Simulation summary

formula	space group	case	method	remark	result
Ba3Al2Sn2	Immm, No. 71	(100) surface, 9.1 Å slab	PET-OMAD-S (machine-learned potential)	-	E_surf 0.66 J m⁻²
MgCu5	F-43m, No. 216	-	SOGGA	-	density of states within about 0.4 eV of the Fermi energy 0.362 states/eV per atom
Mg3La4	P2/m, No. 10	neutral vacant La site (Va_La) (14-fold site), 28-atom supercell, Mg-rich conditions	HSE06 hybrid DFT	doubtful: it includes the strain energy of another functional's geometry	energy of formation 0.61 eV
LaYGa2Al2	P-3m1, No. 164	-	HSEsol	-	density of states within about 0.4 eV of the Fermi energy 0.425 states/eV per atom